First-principles data

| Formula | Space group | Case | Functional | Remark | Result |
|---|---|---|---|---|---|
| La2PdO2 | I4/mmm | (101) face, film thickness 11.3 Å | HSE06 | doubtful: it includes the strain energy of another functional's geometry | E_surf 0.59 J m-2 |
| GaBPSb | P3m1 | neutral Ga self-interstitial, supercell size: 36 atoms, reference: pure elements | PBEsol+D3 | doubtful: it includes the strain energy of another functional's geometry | formation enthalpy 3.18 eV |